Calculated properties

crystal	symmetry	functional	enthalpy of mixing ΔH_mix from the Pnma end members FeB and CoB [meV per atom]
FeCoB2	Pmc21, orthorhombic	PET-OMat-S (machine-learned potential)	14.56